## NiPtO4 (I41md)
r2SCAN+U results
absorptive part of the interband relative permittivity at 0.5 eV: 36
absorptive part of the interband relative permittivity at 0.75 eV: 21
absorptive part of the interband relative permittivity at 1 eV: 17
absorptive part of the interband relative permittivity at 1.25 eV: 12
absorptive part of the interband relative permittivity at 1.5 eV: 9.2
absorptive part of the interband relative permittivity at 2 eV: 4.9

## ScZrS2 (R3m)
r2SCAN results
elastic stiffness C11: 192 GPa
elastic stiffness C12: 77.7 GPa
elastic stiffness C13: 93.2 GPa
elastic stiffness C33: 196 GPa
elastic stiffness C44: 89.1 GPa
elastic stiffness C14: -23.6 GPa